Computed values

| Crystal | System | Theory | Remark | Closest Bi–Se contact around 6-coordinate Bi [angstrom] | Distance from 6-coordinate Bi to its farthest Se neighbor [angstrom] | Closest Cu–Se contact around 6-coordinate Cu [angstrom] | Distance from 6-coordinate Cu to its farthest Se neighbor [angstrom] |
|---|---|---|---|---|---|---|---|
| one-layer CuBiP2Se6 sheet adopting the CuInP2S6 structure | fixed-lattice homogeneous switching, at the TS | r2SCAN+rVV10 | not checked against measurements | 2.88 | 3.02 | 2.42 | 3.37 |